* COH adsorbed on Si-terminated PtSi(011) (axes b < a < c): RPBE//rev-vdW-DF2 (remark: the same calculation in rev-vdW-DF2 missed its lab check; the surface itself rearranges) formation energy (against CH4(g), H2O(g) and H2(g)) 3.06 eV
* SiH2N(C(CH3)(NCH(CH3)2))(CH(CH3)2) adsorbed on Ni/Si-terminated NiSi(010) (axes b < a < c): r2SCAN+rVV10//rev-vdW-DF2 (remark: the same calculation in rev-vdW-DF2 missed its lab check) formation energy (against CH4(g), NH3(g), SiH4(g) and H2(g)) 4.44 eV